According to HSE06 ΔSCF on r2SCAN+rVV10 geometries, an O atom (in C3H6O2; bonded to C, and to Si of the surface) of reacted EtCOOH (turned into C4H9O2 (with CH3 from the slab, on Si)) on α-cristobalite SiO2(101) with 2.4 OSiMe3 and 2.4 OH per nm² (coverage 0.61 per nm²) (remark: its lab check passed, but had no case like this; one of several forms of this termination; other products may be lower) has an E_B(O 1s) (adsorbate-free surface E_vac = 0, calibrated to one experimental line) of 536.34 eV and an O 1s core-level shift with respect to the substrate line of -0.89 eV.